Simulation summary

## lutetium(III) oxide in R-3c, no. 167, point defect S_O, 1 out of 18
optB88-vdW results
remark: doubtful: it includes the strain energy of another functional's geometry
substitutional energy: 3.57 eV

## Ni₇Ti in P-6m2, no. 187
hybrid DFT (HSE06) results
density of states within about 0.4 eV of the Fermi energy: 0.363 states/eV per atom
degree of spin polarisation around E_F: -30.79 %
maximum site-projected spin moment: 0.987 μB

## GeSi₂Sn₃ in Cm, no. 8, point defect Pb_Sn (site 2 of 6), 1 out of 18
r2SCAN+rVV10+SOC results
remark: doubtful: it includes the strain energy of another functional's geometry
substitutional energy: 0.57 eV

## Cu3NbSeTe3 in R3m, Bi substituting for Se, 1 in 4
hybrid DFT (HSE06) results
substitutional energy: 2.62 eV